DFT results

| formula | symmetry | system | method | remark | A_iso(¹⁷⁷Hf) [MHz] | dipolar ¹⁷⁷Hf hyperfine coupling constant T (A∥ = a_iso + 2T) [MHz] |
|---|---|---|---|---|---|---|
| monoclinic hafnium oxide | P2₁/c | Ni interstitial, charge +1, spin 1/2, about Ci symmetry, nucleus: Hf with 7 O at 2.04 to 2.25 Å, 3.78 Å from the atom with the most spin, mean of 2 alike | r2SCAN on HSE06 geometries | hardly checked against measurements for such a metal; the isotropic part lacks core polarization | 0.89 | 0.36 |